MoW$_{2}$O$_{9}$ (space group P$\bar{3}$m1); GGA-PBEsol; max. Γ phonon freq. (computed cell) 1033 cm-1